Calculated properties

Mn5Ge3 (I4/mcm, #140) was studied in SevenNet-l3i5 (machine-learned potential), where its lowest optical phonon at the zone centre (negative if imaginary) equals 60.71 cm⁻¹.
Within vdW-DF-cx, Ir2Si (Fm-3m, #225) is found to have a density of states within about 0.2 eV of the Fermi level of 0.843 states/eV per atom, a mean Fermi velocity of 6.413 10⁵ m/s, a shear modulus (Hill average) of 63.15 GPa, a Young's modulus (Hill average) of 176.1 GPa, a Poisson's ratio (Hill average) of 0.395 and a longitudinal speed of sound in a polycrystal of 4.852 km/s.